Compound & Space group & System & Theory & Remark & Result \\
\hline
bare Ru(0001) & - & band of the umbrella of CH3 bonded to Si (one mode per cell) at the reacting site after the step SiHMe3 → SiMe3* + H*, 1.0 nm² cell & rev-vdW-DF2 & such values missed their lab check in r2SCAN+rVV10; the product may have lower forms & ν̃_harm 1211 cm⁻¹ \\
interstitial O near the a-HfO2/a-InGaZn4O7 interface & - & distance to interface 2 = 1.0 Å, in a-InGaZn4O7, CN(O) = 2 at q = +2, CN(Hf) = 2 and CN(Zn) = 1 at q = -2 & DFT-HSE06 & one site in one model; its depth differs with its charge & spin-only total magnetic moment of the supercell, charge state -1 1 μB; O–Zn bond length, the shortest bond of the O atom, in charge state -1 1.966 Å; IAO atomic charge of O for the defect in charge state -1 -0.66 e; maximum on-site spin moment from Hirshfeld partitioning, on O, charge state -1 0.53 μB \\
β-gallia & - & pair made of interstitial oxygen and an indium dopant on a gallium site (O(i)–In(Ga)), charge -1, spin 1/2, on the Ga site with 6 O at a mean 2.00 Å, about C1 symmetry, nucleus: In with 7 O at 2.10 to 2.29 Å, part of the defect, 2.29 Å from the atom with the most spin & DFT-HSE06 & this charge is never the stable one; the isotropic part lacks core polarization & principal ¹¹⁵In hyperfine coupling constant of smallest magnitude -155 MHz; principal ¹¹⁵In hyperfine coupling constant of intermediate magnitude -160 MHz; A(¹¹⁵In) principal value (largest in magnitude) -171 MHz \\
zirconium monocarbide & Fm-3m, No. 225 & rhodium dopant on a carbon site (Rh(C)), chemical potentials bounded by the elemental phases or spontaneous vacancy formation, competing compounds not considered & optB86b-vdW on r2SCAN geometries & not checked against measurements & heat of solution of bulk rhodium at the Zr-rich limit 3.17 eV; heat of solution of bulk rhodium at the C-rich limit 4.36 eV \\
adsorbed Mo(NH3)P(PF3)4 on β-phase Mo2N(001) with a mixed Mo–N termination & - & - & rev-vdW-DF2 & - & shortest F–Mo bond length between adsorbate and surface 2.26 Å; shortest P–Mo bond length between adsorbate and surface 2.46 Å; longest Mo–P bond in the adsorbed species 2.63 Å; longest F–P bond in the adsorbed species 1.69 Å; molybdenum–nitrogen bond length in the adsorbate 2.34 Å \\
α-beryllia & - & lanthanum dopant on a beryllium site (La(Be)), +1 charge state, excluding phonon scattering by free carriers, isotropic average & PBEsol (partly with r2SCAN force constants) + T-matrix and Boltzmann transport & the same calculation in r2SCAN missed its lab check on dopants that give free carriers; the defect's scattering is probably a little low & lattice thermal conductivity (LTC) with 1 × 10^17 defects/cm^3 at T = 300 K 369 W m⁻¹ K⁻¹; lattice thermal conductivity at 300 K for a defect concentration of 1 × 10¹⁸ cm⁻³ 354 W m⁻¹ K⁻¹; lattice thermal conductivity at 300 K for a defect concentration of 1 × 10¹⁹ cm⁻³ 287 W m⁻¹ K⁻¹; k_ph (300 K, defect conc. 1e20 cm⁻³) 120 W m⁻¹ K⁻¹; κ_lat(300 K) at a defect concentration of 1×10²¹ cm⁻³ 24.4 W m⁻¹ K⁻¹ \\
the reaction SiH2Cl2* → SiH2Cl* + Cl* on Si-terminated C54-TiSi2(111) precovered with 1.7 C6H6 per nm² & - & 1.82 nm² cell & harmonic transition-state theory on RPBE//rev-vdW-DF2 & it may split as it lands; the saddle has no imaginary mode on a rigid slab; the reactant is unbound in this method, so this means little & log10 of the forward rate constant in s⁻¹ at 200 °C 10.2; log10 of the forward rate constant in s⁻¹ at 300 °C 10.6; log10 of the forward rate constant in s⁻¹ at 400 °C 11.0 \\
amorphous Ga-Zn-O with Ga:Zn = 1:1 & - & O atom (bonded to 4 Zn at 1.87 to 2.28 Å), defect-free quenched configuration #4 & LAK on r2SCAN geometries & such values missed their lab check; a learned potential made the glass & NQCC C_Q for ¹⁷O -2.92 MHz \\
amorphous In-Ga-O with In:Ga = 1:1 & - & Ga atom (bonded to 5 O; 3.43 Å from the defect) at interstitial H (charge -1; as a hydroxyl; nearest metals Ga at 2.4 Å, In at 2.5 Å, In at 2.6 Å, Ga at 3.1 Å and In at 3.2 Å) & LAK on r2SCAN geometries & such values missed their lab check; a learned potential made the glass; metals trap two of the electrons, and in HSE06 such forms are almost never as stable as charge +1; includes a lasting rearrangement of the glass & NQCC C_Q for Ga-71 7.7 MHz \\
amorphous multicomponent oxide with In, Ga and Zn cations in a mole ratio of 5:1:6 & - & O atom (bonded to 1 In and 3 Zn; 3.60 Å from the defect) at interstitial H (charge -1; as a hydroxyl; nearest metals Zn at 2.3 Å, Zn at 2.4 Å, Zn at 2.5 Å, In at 2.5 Å and Zn at 2.8 Å) & HSE06 on r2SCAN geometries & such values missed their lab check; a learned potential made the glass; it may ionize in a larger cell; metals trap two of the electrons, and in HSE06 such forms are almost never as stable as charge +1 & NQCC C_Q for ¹⁷O 1.87 MHz \\
melt-quenched amorphous InGaZnO4 (quench rate 270 K/ps) & - & O vacancy holding one H (charge 0; as H on metal; the missing O was bonded to 1 In and 3 Zn; nearest metals Zn at 1.9 Å, Zn at 2.1 Å, Zn at 2.3 Å, In at 2.5 Å and Ga at 3.7 Å) & DFT-r2SCAN & not checked against measurements; a learned potential made the glass; the structure isn't a minimum in HSE06; this form is never the stable one in HSE06 & rms width of the whole ESR spectrum from In, Ga and H hyperfine coupling 548.8 mT; square root of the second central moment of the full EPR spectrum due to In, Ga and H hyperfine interactions without the nucleus contributing most 26.9 mT; spin PR (fraction of the ~170-atom supercell) 0.033 \\
Al1 C1 Ta2 & P63/mmc, No. 194 & interstitial platinum (Pt(i)) & DFT-r2SCAN & not checked against measurements & E_sol(Pt) vs. bulk Pt -0.22 eV \\